{"formula": "pristine Rh(111) compared to a-SiO2 with a surface OH density of 4.1 per nm²", "case": "initial uptake of RuO4 with no inhibitor, P_prec = 10 Pa", "xc": "transition-state theory on r²SCAN+rVV10 (no better than guessing on published processes)", "remark": "this method missed its lab check on sticking probabilities; first steps on ideal surfaces, not a film's selectivity; one patch of a glass that a learned potential made; the limits are for a further step that takes 1 s or no time; the slab has a lower form; this approach missed its lab check on selectivity; uptake on Rh(111) may be too high", "lower bound on the uptake rate on Rh(111) relative to that on SiO2 at 150 °C, as log10": 11.3, "lower bound on the uptake rate on Rh(111) relative to that on SiO2 at 250 °C, as log10": 10.0, "lower bound on the uptake rate on Rh(111) relative to that on SiO2 at 350 °C, as log10": 9.1, "upper limit of log10 of the uptake rate on Rh(111) over that on SiO2 at 150 °C": 23.4, "upper limit of log10 of the uptake rate on Rh(111) over that on SiO2 at 250 °C": 22.0, "upper limit of log10 of the uptake rate on Rh(111) over that on SiO2 at 350 °C": 21.1}